First-principles data

Within r2SCAN, a substitutional Br impurity at the S site (BrS) (site 2 of 3) in orthorhombic lithium tetrathiophosphate [Pmn2₁, No. 31] (site fraction 1/16) is found to have a net magnetic moment of the simulation cell (spin only) of 1 μ_B and a maximum site-projected spin moment of 0.278 μ_B.

Within TM, Mn substituting for Cu (site 1 of 3) in Co3AgCu3 [P63mc] (5.56% Mn) (remark: doubtful: differences from other cells or methods may come from unequal k-meshes, smearings or other settings) is found to have a net magnetic moment of the simulation cell (spin only) of 33.8 μ_B.

A substitutional Ge impurity at the P site (GeP) in triclinic LiMnPO₅ [P-1, No. 2] (site fraction 1/4) was studied in optPBE-vdW, where its net magnetic moment of the simulation cell (spin only) equals 1 μ_B and its maximum site-projected spin moment equals 2.505 μ_B.

Within r²SCAN+rVV10, a substitutional Nb impurity at the Pt site (NbPt) in 1T-platinum disulphide (site fraction 1/9) is found to have a net magnetic moment of the simulation cell (spin only) of 1 μ_B and a maximum site-projected spin moment of 0.479 μ_B.

Within HSE12s, P substituting for O (5-fold site) in KBa3Ru2O9 [P-3m1] (1 in 18) (remark: not the ground state) is found to have a net magnetic moment of the simulation cell (spin only) of 9 μ_B and a maximum site-projected spin moment of 1.694 μ_B.

Within WC, a substitutional Cl impurity at the O site (ClO) (site 3 of 3) in hexagonal C3S [P6₃mc, No. 186] (site fraction 1/20) is found to have a net magnetic moment of the simulation cell (spin only) of 1 μ_B and a maximum site-projected spin moment of 0.409 μ_B.

Within vdW-DF2, a substitutional Se impurity at the Br site (SeBr) in trigonal CsScCdBr₆ [P312, No. 149] (site fraction 1/18) is found to have a net magnetic moment of the simulation cell (spin only) of 1 μ_B and a maximum site-projected spin moment of 0.478 μ_B.

Within HSE06, a substitutional P impurity at the S site (PS) (site 1 of 3) in a sheet of FeNb₂S₆ (site fraction 1/18) (remark: doubtful: the cell's symmetry or starting geometry may have kept it from a lower structure) is found to have a net magnetic moment of the simulation cell (spin only) of 7.996 μ_B and a maximum site-projected spin moment of 2.960 μ_B.